Simulation summary

formula & space group & case & method & remark & result \\
\hline
IrCuO4 & Cmmm, No. 65 & (100) face, O-terminated, with CuIrO2 beneath & DFT (r2SCAN) & - & moment within spheres of topmost atoms (Cu) 0.53 μB; moment within spheres of topmost atoms (Ir) 0.20 μB \\
CrCaBaF7 & P2/c, No. 13 & (010) face, terminated by half a layer of F, with 2 F beneath & r2SCAN+U & - & moment within spheres of topmost atoms (Cr) 2.36 μB \\
GdNbO4 & I41/a & (001) surface, ending in 2 O over GdNb & DFT (r2SCAN) & - & moment within spheres of topmost atoms (Gd) 6.85 μB \\
GdCu & Pm-3m & (110) surface, ending in GdCu over GdCu & DFT (r2SCAN) & - & moment within spheres of topmost atoms (Gd) 7.23 μB \\
CrCuCaS3 & P2_1/m, No. 11 & (001) face, S-terminated, with S and Cr beneath & DFT (r2SCAN) & - & moment within spheres of topmost atoms (Cr) 2.78 μB \\
CuAl2-type Sn2Fe & - & (110) face, terminated by half a layer of Sn, with Sn beneath & DFT (r2SCAN) & - & moment within spheres of topmost atoms (Fe) 2.73 μB \\
CrPrTeO6 & P-31c, No. 163 & (10-10) face, terminated by Cr (out of CrTe), with half a layer of O, half a layer of O, Te (out of CrTe) and Pr2O4 beneath & r2SCAN+U & 4f moments left out & moment within spheres of topmost atoms (Cr) 2.29 μB \\
1T-VS2 & P-3m1 & (0001) surface, ending in S over V & r2SCAN+rVV10 & - & moment within spheres of topmost atoms (V) 1.05 μB \\
GaFe6Ge & P4/mmm, No. 123 & (112) face, GaFe6Ge-terminated, with GaFe6Ge beneath & DFT (r2SCAN) & - & moment within spheres of topmost atoms (Fe) 2.82 μB \\
BiGd6O12 & R-3, No. 148 & (0001) face, terminated by 3 O, with 3 O and 3 Gd beneath & DFT (r2SCAN) & - & moment within spheres of topmost atoms (Gd) 6.80 μB \\
FeMn2Ge & F-43m, No. 216 & (110) face, FeMn2Ge-terminated, with FeMn2Ge beneath & DFT (r2SCAN) & - & moment within spheres of topmost atoms (Mn) 3.72 μB; moment within spheres of topmost atoms (Fe) 2.77 μB \\
Cu2Sb-type MnAlGe & P4/nmm & (001) surface, ending in Al over Ge & DFT (r2SCAN) & - & moment within spheres of topmost atoms (Mn) 3.25 μB \\
NaCl-type NpP & - & (111) face, terminated by half a layer of P, with Np beneath & DFT (r2SCAN) & - & moment within spheres of topmost atoms (Np) 3.46 μB \\
MnCs2Br4 & Pnma, No. 62 & (100) face, Cs-terminated, with 2 Br, Br, Mn and Cs beneath & r2SCAN+U+rVV10 & - & moment within spheres of topmost atoms (Mn) 4.39 μB \\
GaCoMn & I4mm, No. 107 & (110) face, GaCoMn-terminated, with GaCoMn beneath & DFT (r2SCAN) & - & moment within spheres of topmost atoms (Mn) 3.76 μB; moment within spheres of topmost atoms (Co) 1.58 μB \\
LaScSb & I4/mmm & (001) surface, ending in La over Sb & r2SCAN+rVV10 & - & moment within spheres of topmost atoms (La) 0.24 μB; moment within spheres of topmost atoms (Sc) 0.67 μB \\
Ca3CoIrO6 & R-3c & (11-20) surface, ending in 2 Ca over 2 O & DFT (r2SCAN) & - & moment within spheres of topmost atoms (Co) 2.63 μB; moment within spheres of topmost atoms (Ir) 0.39 μB \\
Ti2RhSr3O9 & P-3m1, No. 164 & (0001) face, terminated by half a layer of Rh, with SrO3 beneath & DFT (r2SCAN) & - & moment within spheres of topmost atoms (Rh) 0.39 μB \\
AuPtF6 & P-1, No. 2 & (100) face, terminated by half a layer of AuF2, with F beneath & DFT (r2SCAN) & - & moment within spheres of topmost atoms (Au) 0.54 μB \\
Mg2TiO5B & Pbam, No. 55 & (100) face, terminated by half a layer of Mg, with 2 O, O, 2 O, B, Ti, Ti, B, 2 O, O, 2 O, 4 Mg and 2 O beneath & r2SCAN+U & - & moment within spheres of topmost atoms (Ti) 0.68 μB \\
GdK3As2S8 & C2/c, No. 15 & (110) face, K-terminated, with As beneath & r2SCAN+rVV10 & - & moment within spheres of topmost atoms (Gd) 6.96 μB \\
fenaksite (FeNaKSi4O10) & - & (001) face, O-terminated, with O and NaFe beneath & r2SCAN+U & - & moment within spheres of topmost atoms (Fe) 3.27 μB \\
alpha-NiMoO4 & C2/m & (110) surface, ending in half a plane of O over Mo & r2SCAN+U & - & moment within spheres of topmost atoms (Ni) 1.66 μB \\
BaCuV2O7 & Pnma & (100) surface, ending in O over O and V & DFT (r2SCAN) & - & moment within spheres of topmost atoms (Cu) 0.65 μB \\